the dissociation of adsorbed Mo((CH$_{3}$)$_{3}$CN)2Cl$_{2}$ into Mo((CH$_{3}$)$_{3}$CN)Cl$_{2}$* plus (CH$_{3}$)$_{3}$CN* on molybdenum ((110) facet) preloaded with 11.4 O per square nanometre (1.75 nm² cell) was studied in optB88-vdW//rev-vdW-DF2 (remark: the same calculation in rev-vdW-DF2 missed its lab check on clean surfaces' barriers; the layer has a lower arrangement that the search missed; the layer rearranges into a higher form than its reference, and a lower one may exist; the clean surface was searched harder than the layer), where its energy of the transition state less that on the clean surface, both relative to the gas equals 3.87 eV.
A pair made of B replacing Mg and Na replacing Mg in MgO (charge -1, spin 1/2, about Cs symmetry, nucleus: Mg with 6 O at 2.05 to 2.13 Å and 1 B at 2.53 Å, 2.53 Å from the atom with the most spin, mean of 2 alike) was studied in PBEsol on HSE06 geometries, where its quadrupole coupling eQVzz/h of ²⁵Mg equals -1.21 MHz and its net spin on the atom (in its Voronoi cell) equals 0.009 electrons.
Within rev-vdW-DF2, the band of the O-H stretch of hydrogen-bonded OH bonded to two Hf (one mode per cell) at the reacting site before the step O-H* + Ru(EtCp)(dmpd) → O-Ru(EtCp)* + Hdmpd (dmpd = 2,4-dimethylpentadienyl) on hydroxylated monoclinic HfO$_{2}$($\bar{1}$11) with terminal and bridging OH densities of 2.3 and 2.3 nm⁻² respectively (1.3 nm² cell) (remark: such values missed their lab check in r2SCAN+rVV10) is found to have a harmonic wavenumber of 2950 cm-1.
An O atom (bonded to 2 Ga and 1 Zn; 3.08 Å from the defect) at an O vacancy with one H 2.5 Å away (charge +1; as H on metal; the missing O was bonded to 3 Ga; the metals nearest to the vacant site are Ga at 1.8 Å, Ga at 2.2 Å, Ga at 2.3 Å, Zn at 2.8 Å and Ga at 3.1 Å) in amorphous 1:4:1 indium-gallium-zinc oxide was studied in HSE06 on r2SCAN geometries (remark: such values missed their lab check; a learned potential made the glass), where its quadrupole coupling C_Q of ¹⁷O equals 4.75 MHz.
An O atom (neighbours Zn at 1.89 Å (which has 4 O), Zn at 1.99 Å (4 O), Zn at 2.01 Å (4 O), In at 2.21 Å (5 O); 3.47 Å from the defect) at an O vacancy holding one H (charge 0; as H on metal; the missing O was bonded to 3 In; nearest metals In at 1.8 Å, In at 2.0 Å, In at 2.2 Å, Zn at 3.1 Å and Zn at 3.3 Å) in underdense amorphous InGaZnO$_{4}$ of density 4.75 g/cm³ was studied in HSE06 on r2SCAN geometries (remark: a learned potential made the glass; it may ionize in a larger cell; this form is never the stable one in HSE06), where its net s spin on the atom (in its PAW sphere) equals 0.004 electrons and its net p spin on the atom (in its PAW sphere) equals 0.032 electrons.
An O atom (bonded to 4 In; 3.48 Å from the defect) at an O vacancy holding one H (charge +1; as H on metal; the missing O was bonded to 2 In and 2 Zn; nearest metals Zn at 2.2 Å, Zn at 2.3 Å, In at 2.3 Å, In at 2.6 Å and In at 3.0 Å) in amorphous In-Zn-O with In:Zn = 2:1 was studied in HSE06 on r2SCAN geometries (remark: such values missed their lab check; a learned potential made the glass), where its quadrupole coupling C_Q of ¹⁷O equals -2.14 MHz.
Interstitial boron atom at a 30° Shockley partial dislocation in Ge in Fd$\bar{3}$m (Burgers vector 1/6⟨112⟩, line along ⟨110⟩, glide plane (111), core structure: glide set, with its core atoms paired along the line, one defect per 16.1 Å of line) was studied in r²SCAN (remark: not checked against measurements), where its transition level above the bulk valence band (+1/-1, in the bulk) equals 0.32 eV.
Within RPBE//rev-vdW-DF2, Hf(cyclo[CCHCHCHCH])Cp adsorbed on Hf/N-terminated HfN(100) (remark: the same calculation in rev-vdW-DF2 missed its lab check) is found to have a formation energy (against Hf(s), CH4(g) and H2(g)) of 11.73 eV.
Co on Y's site in YAG (Y3Al5O12) in Ia-3d was studied in HSE06 (remark: less sure for a partly filled d or f shell; the host's gap may be too narrow; this method missed its lab check), where its transition level above valence band (+1/0) equals 0.72 eV, its transition level below conduction band (+1/0) equals 5.56 eV, its transition level above valence band (0/-1) equals 1.79 eV, its transition level below conduction band (0/-1) equals 4.49 eV, its transition level above valence band (-1/-2) equals 5.92 eV and its transition level below conduction band (-1/-2) equals 0.36 eV.
The reaction O-Zr(C5H5)(NMe2)2* + H2 → O-ZrH(C5H5)(NMe2)* + HNMe2 (co-reactant's ligand exchange; following O-H* + ZrCp(NMe2)3 → O-Zr(C5H5)(NMe2)2* + HNMe2; the grafted Zr is bonded to one O of the surface) on (101) face of α-cristobalite (SiO$_{2}$) bearing 4.9 single silanols (≡Si–OH) per square nanometre (1.63 nm² cell) was studied in transition-state theory on RPBE//r2SCAN+rVV10 (remark: r2SCAN+rVV10 missed its lab check on barriers), where its log10 of the rate of crossing the barrier in s⁻¹ (from the gas at 1 Torr, per free site, 100 °C) equals -14.5, its log10 of the rate of crossing the barrier in s⁻¹ (from the gas at 1 Torr, per free site, 200 °C) equals -10.5, its log10 of the rate of crossing the barrier in s⁻¹ (from the gas at 1 Torr, per free site, 300 °C) equals -7.9 and its log10 of the rate of crossing the barrier in s⁻¹ (from the gas at 1 Torr, per free site, 400 °C) equals -6.1.
Within rev-vdW-DF2, Ga adatom on free-standing monolayer 2H-WS$_{2}$ (remark: a shallow level, mostly set by the cell's size; depends on the cell's size; such values missed their lab check) is found to have a transition level above valence band (+1/0) of 1.38 eV, a transition level below conduction band (+1/0) of 0.48 eV and a transition level relative to the vacuum level (+1/0) of -4.55 eV.
Within PBE0-D3(BJ)//ωB97X-D3(BJ), gaseous AuBr (name: gold monobromide) is found to have an adiabatic electron affinity of 2.11 eV.
A pair made of C replacing S and F replacing S in 2H-MoS$_{2}$ in P6$_{3}$/mmc (2H polytype, at the measured lattice, charge -1, Cs symmetry, local vibrational mode: the highest of 4) was studied in r²SCAN, where its isotope shift of the harmonic wavenumber (¹³C in place of ¹²C at the defect's C) equals -26.5 cm-1.
Within PBEsol, randomly placed Zn atoms on Al sites in NiAl in Pm-3m (25.0 per 100 lattice sites, or 50% of the Al sites) is found to have a root-mean-square displacement of the atoms from their lattice sites of 0.02 Å and a largest principal strain against the perfect crystal at equal volume (in any cell, uncertain by up to 2 points) of 0.2 %.
MoO$_{2}$Br$_{2}$* dissociation into MoOBr$_{2}$* and O* on the Si-terminated (112) surface of tetragonal MoSi$_{2}$ with 19.4 preadsorbed Mo atoms per nm² (1.24 nm² cell) was studied in harmonic transition-state theory on rev-vdW-DF2 (remark: this method missed its lab check on clean surfaces' barriers; the barrier may be far too high, as the path may not begin at the reactant's lowest pose; may be too fast, as any rise to the separated fragments isn't counted), where its log10 of the reaction probability per collision from the gas (300 °C) equals 0.0.
Within r²SCAN, a Zn atom (bonded to 3 O; to 4 O without the defect; 1.76 Å from the defect) at an O vacancy (charge 0; the missing O was bonded to 3 In and 1 Zn; nearest metals In at 1.7 Å, Zn at 1.8 Å, In at 2.1 Å, In at 2.6 Å and Zn at 3.5 Å) in amorphous 2:1:2 indium-gallium-zinc oxide (remark: such values missed their lab check; a learned potential made the glass; the sign means little, as η is near 1) is found to have a quadrupole coupling C_Q of ⁶⁷Zn of -13.9 MHz and a field-gradient asymmetry η of 0.90.
Within ωB97M-V/SMD//B3LYP-D4, the second saddle point on the aqueous H$_{2}$O$_{2}$ cleavage path of the Sc-O bond of Sc(OH)$_{2}$(H$_{2}$O)-OSc(OH)$_{2}$(H$_{2}$O) (cluster model of Sc$_{2}$O$_{3}$) with the H$_{2}$O$_{2}$ O-O bond unbroken (3 further explicit waters, etchant at 1 mol/L, a path on which the metal first binds the new group; at this point: H transfer) is found to have a Sc-O Wiberg bond order (bond to the leaving group) of 0.49 and an intrinsic atomic orbital charge on the leaving O of -0.82 e.
The reaction Sn(tfac)2* + F* + Htfac(g) → Sn(tfac)3* + HF(g) (tfac = trifluoroacetylacetonate) at a top Sn atom (originally bonded to 6 F) on SnF$_{4}$ (001) surface (1.65 nm² cell) was studied in RPBE//r2SCAN+rVV10 (remark: not checked against measurements; a state may be metastable; crowded by its periodic images), where its reaction energy of the ligand's uptake equals 1.79 eV.
substitutional K on the W site in amorphous Ni$_{55}$W$_{45}$ (mean over sites) was studied in PBEsol on r2SCAN geometries (remark: not checked against measurements; a learned potential made the glass; only 1 site gave a value), where its substitution energy (against bulk K and bulk W) equals 4.99 eV.
The bound F–vacancy pair, with the vacancy on the Si site, in Ti$_{5}$Si$_{3}$ in P6$_{3}$/mcm was studied in RPBE on rescaled r2SCAN geometries (remark: not checked against measurements), where its log10 of the vacancies per host atom needed to trap half of the F (100 °C) equals -4.6, its log10 of the vacancies per host atom needed to trap half of the F (400 °C) equals -3.0 and its log10 of the vacancies per host atom needed to trap half of the F (800 °C) equals -2.3.
Within B3LYP-D4/C-PCM, the first transition state in the aqueous cleavage of the Si-Si bond of SiF3-Si(SiH3)2GeH3 (a cluster model of SiGe) by HF (3 further explicit waters, etchant at 1 mol/L, associative path; at this point: Si-F forms and H transfer) is found to have a Si-Si distance (bond to the leaving group) of 2.319 Å, a magnitude of the imaginary frequency of 120 cm-1, a Si-F distance (forming bond) of 2.440 Å and an angle between the forming bond and the bond to the leaving group of 79 degrees.
Within PBEsol, layered hexagonal (held flat) AlN with Ca on 8.33% of the cation sites and Hf on 8.33% of the cation sites (clamped to the wurtzite phase's (0001) plane at 0% biaxial strain, one quasi-random Al40Ca4Hf4N48 cell) (remark: not checked against measurements) is found to have a lattice constant a of 3.210 Å and a lattice constant c of 4.525 Å.
the elementary step CHCCH* → CHCC* + H* at the Al/Ru-terminated (110) surface of RuAl was studied in RPBE//rev-vdW-DF2 (remark: not checked against measurements), where its reaction energy (each species adsorbed separately) equals -0.22 eV.
a single Nb-for-Si substitution in the terminating Si plane of TaSi$_{2}$(10$\bar{1}$2) was studied in RPBE on rescaled rev-vdW-DF2 geometries (remark: the same calculation in rev-vdW-DF2 missed its lab check on pure metals), where its substitution energy (Nb taken from solid Nb, Si returned to solid Si) equals 1.70 eV and its segregation energy (from the like site 4.2 Å deep, negative if this site is favored) equals -0.10 eV.